First-principles data

With PET-OMat-S (machine-learned potential), we obtain for Ga4AlAs2Sb3 (R3m) a lowest zone-center optical phonon frequency (negative if imaginary) of 32.74 cm-1.
With PW91, we obtain for fluorite-type CoSi2 (Fm-3m) a lowest zone-center optical phonon frequency (negative if imaginary) of 325.9 cm-1.
With PBE, we obtain for RuAl (P-6m2) (on the lattice of AgAl) a lowest zone-center optical phonon frequency (negative if imaginary) of 133.4 cm-1.
With PBEsol, we obtain for monoclinic NbVO5 (Cm) (under biaxial strain of +1.6% in the (001) plane) (remark: doubtful) a lowest zone-center optical phonon frequency (negative if imaginary) of -35.52 cm-1.
With PET-OMat-S (machine-learned potential), we obtain for monoclinic InBAlAs3 (Cm) a lowest zone-center optical phonon frequency (negative if imaginary) of 69.84 cm-1.
With PBEsol, we obtain for an isolated sheet of MoSTe (both in-plane lattice constants changed by +1.5%) a lowest zone-center optical phonon frequency (negative if imaginary) of 161.6 cm-1.
With PBEsol, we obtain for trigonal ordered CuIn0.5Ga0.5O2 (P-3m1) (at 3 GPa) a lowest zone-center optical phonon frequency (negative if imaginary) of 36.00 cm-1.
Calculations on rhombohedral NaAgCl2 (R-3m) with PET-OMat-S (machine-learned potential) yield a lowest zone-center optical phonon frequency (negative if imaginary) of 69.22 cm-1.
Calculations on tetragonal Hf2W3N5 (I4/mmm) with MACE-MPA-0 (machine-learned potential) yield a lowest zone-center optical phonon frequency (negative if imaginary) of -98.46 cm-1.
With MACE-MPA-0+D3(BJ) (machine-learned potential), we obtain for tetragonal ScTaO4 (I-4m2) a lowest zone-center optical phonon frequency (negative if imaginary) of 101.5 cm-1.
With SevenNet-0 (machine-learned potential), we obtain for rhombohedral LuYO2F2 (R3m) a lowest zone-center optical phonon frequency (negative if imaginary) of 111.3 cm-1.
With MACE-MPA-0 (machine-learned potential), we obtain for tetragonal ordered Sr0.5Ca0.5HfO3 (I-42m) a lowest zone-center optical phonon frequency (negative if imaginary) of -127.2 cm-1.
With PBEsol, we obtain for Cs2LiBiI6 (P4/mmm) a lowest zone-center optical phonon frequency (negative if imaginary) of -37.99 cm-1.
Calculations on NaCuSe (P4/nmm) with WC yield a lowest zone-center optical phonon frequency (negative if imaginary) of 45.07 cm-1.
With SevenNet-0 (machine-learned potential), we obtain for hexagonal LiCuSi (P-62m) a lowest zone-center optical phonon frequency (negative if imaginary) of 84.92 cm-1.
With Stillinger-Weber (force field), we obtain for an isolated sheet of ordered MoTe1.5S0.5 (both in-plane lattice constants changed by +1.2%) a lowest zone-center optical phonon frequency (negative if imaginary) of 92.20 cm-1.